1. diamond cubic silicon, zirconium interstitial defect, charge 0, spin 1, about C3v symmetry, nucleus: Si with 4 Si at 2.35 to 2.36 Å, 5.96 Å from the atom with the most spin, mean of 6 alike: r²SCAN on HSE06 geometries (remark: the ground state is unsure; not fully relaxed; the isotropic part lacks core polarization) isotropic ²⁹Si hyperfine coupling a -6.41 MHz, axial ²⁹Si hyperfine coupling b (A∥ = a + 2b) -0.45 MHz